First-principles data

| Crystal | Symmetry | System | Functional | Result |
|---|---|---|---|---|
| tetragonal SrSnP | P4/nmm | - | PBEsol | V/N 27.7 Å3/atom |
| cubic strontium fluoride | - | ε_biax = +0.75% in the (110) plane | GW (G₀W₀@PBEsol) | computed electronic band gap 10.19 eV |